First-principles data

Within r²SCAN+D3(BJ), ZnSe (Fm-3m) (remark: doubtful: it includes the strain energy of another functional's geometry) is found to have a formation energy of -0.54 eV per atom. In experiments on ZnSe (F-43m), the formation enthalpy is -163 kJ/mol (298 K).
Within optB86b-vdW, NiPdV (P-6m2) is found to have a formation energy of -0.14 eV per atom.
ordered Ga0.8Al0.2P0.6Sb0.4 (R3m) was studied in PET-MAD-S 1.6 (machine-learned potential), where its formation energy equals -0.38 eV per atom.
Within r²SCAN+D3(BJ)+SOC, Zn2HgSSe2 (P3m1) is found to have a formation energy of -0.65 eV per atom.
Ca3PtO4 (I4/mmm) was studied in r2SCAN meta-GGA, where its formation energy equals -2.43 eV per atom.
Within r2SCAN meta-GGA, Al2InNSb2 (Cm) is found to have a formation energy of -0.30 eV per atom.
GaPdSc (Cmcm) was studied in OFR2 (remark: doubtful: it includes the strain energy of another functional's geometry), where its formation energy equals -0.80 eV per atom.
Within PET-OMat-S (machine-learned potential), SnPdSb (F-43m) is found to have a formation energy of -0.33 eV per atom.